Computed values

With DFT (r2SCAN), we obtain for the C-As pair (C_{As}–As_{B}) in c-boron arsenide (q = -1) (remark: such values missed their lab check; one k-point can split like atoms by about 0.3 eV) an initial-state As 3d binding-energy shift from the perfect crystal (one atom 3.9 Å from the defect's centre, the higher in value of 2 sorts there) of -0.47 eV.

With DFT (r2SCAN), we obtain for the H-Be pair (H_{i}–Be_{Ga}) in CuAu-I ordered In0.5Ga0.5As ((001) layers occupied alternately by In and Ga (in practice a mostly random solid solution), charge q = 0) (remark: such values missed their lab check; one k-point can split like atoms by about 0.3 eV) an initial-state As 3d binding-energy shift from the perfect crystal (mean over 2 atoms 2.5 Å from the defect's centre, the lower in value of 2 sorts there) of -0.16 eV, an initial-state As 3d binding-energy shift from the perfect crystal (one atom 2.5 Å from the defect's centre, the higher in value of 2 sorts there) of 0.36 eV, an initial-state As 3d binding-energy shift from the perfect crystal (one atom 2.7 Å from the defect's centre) of -0.21 eV, an initial-state As 3d binding-energy shift from the perfect crystal (mean over 2 atoms 4.6 Å from the defect's centre) of 0.03 eV and an initial-state As 3d binding-energy shift from the perfect crystal (one atom 5.2 Å from the defect's centre) of -0.04 eV.